Simulation summary

Si on N's site in wurtzite GaN (P63mc) (charge 0, spin 1/2, about C1 symmetry, nucleus: Ga with 4 N at 1.92 to 1.95 Å, 5.0 Å from the atom with the most spin) was studied in HSE06 (remark: the isotropic part lacks core polarization), where its ⁶⁹Ga isotropic hyperfine coupling equals 16.9 MHz and its anisotropic part (A∥ − a_iso)/2 of the ⁶⁹Ga hyperfine interaction equals 3.18 MHz.

Within PBEsol on HSE06 geometries, Ga on the Zn site complexed with the Zn vacancy in wurtzite zinc monoxide (P6_3mc, hexagonal) (charge 0, spin 1/2, about C1 symmetry, nucleus: Ga with 4 O at 1.80 to 1.90 Å, part of the defect, 4.77 Å from the atom with the most spin) (remark: the isotropic part lacks core polarization) is found to have a ⁶⁹Ga isotropic hyperfine coupling of -1.71 MHz and an anisotropic part (A∥ − a_iso)/2 of the ⁶⁹Ga hyperfine interaction of 0.05 MHz.

Within DD-PBE0 on HSE06 geometries, Co on the Ga site in β-gallium sesquioxide (C2/m, monoclinic) (charge -1, spin 3/2, on the Ga site with 6 O at a mean 2.00 Å, about Cs symmetry, nucleus: Ga with 4 O at 1.84 Å, 3.44 Å from the atom with the most spin, mean of 2 alike) (remark: the isotropic part lacks core polarization) is found to have a ⁶⁹Ga isotropic hyperfine coupling of 2.41 MHz and an anisotropic part (A∥ − a_iso)/2 of the ⁶⁹Ga hyperfine interaction of 0.36 MHz.

Ga on the Ti site in rutile titanium(IV) oxide (charge +1, spin 1, about Cs symmetry, nucleus: Ga with 6 O at 1.93 to 2.02 Å, part of the defect, 2.02 Å from the atom with the most spin) was studied in PBEsol on HSE06 geometries (remark: the isotropic part lacks core polarization), where its ⁶⁹Ga isotropic hyperfine coupling equals -56.5 MHz and its anisotropic part (A∥ − a_iso)/2 of the ⁶⁹Ga hyperfine interaction equals -0.41 MHz.

The As vacancy complexed with the Ga vacancy in ZB gallium monoarsenide (charge -1, spin 1/2, about Cs symmetry, nucleus: Ga with 4 As at 2.45 to 2.47 Å, 4.07 Å from the atom with the most spin) was studied in r²SCAN on HSE06 geometries (remark: this charge is never the stable one; the isotropic part lacks core polarization; in a test radical the isotropic part was over 25% off the all-electron value), where its ⁶⁹Ga isotropic hyperfine coupling equals 82.1 MHz and its anisotropic part (A∥ − a_iso)/2 of the ⁶⁹Ga hyperfine interaction equals 5.72 MHz.

Within HSE06, Al on the Ga site complexed with a F interstitial defect in indium gallium zinc oxide (P2/m, monoclinic) (Ga and Zn ordered in rows, charge +2, spin 3/2, about C1 symmetry, nucleus: Ga with 5 O at 1.89 to 2.10 Å, 4.38 Å from the atom with the most spin) (remark: the isotropic part lacks core polarization) is found to have a ⁶⁹Ga isotropic hyperfine coupling of -32.4 MHz and an anisotropic part (A∥ − a_iso)/2 of the ⁶⁹Ga hyperfine interaction of -0.85 MHz.

Within DD-PBE0 on HSE06 geometries, the P vacancy in zincblende gallium monophosphide (F-43m, cubic) (charge 0, spin 1/2, about Cs symmetry, nucleus: Ga with 3 P at 2.39 to 2.49 Å, 3.59 Å from the atom with the most spin) (remark: this charge is never the stable one; rough, as it's sensitive to the k-mesh; the isotropic part lacks core polarization) is found to have a ⁶⁹Ga isotropic hyperfine coupling of 281 MHz and an anisotropic part (A∥ − a_iso)/2 of the ⁶⁹Ga hyperfine interaction of 13.2 MHz.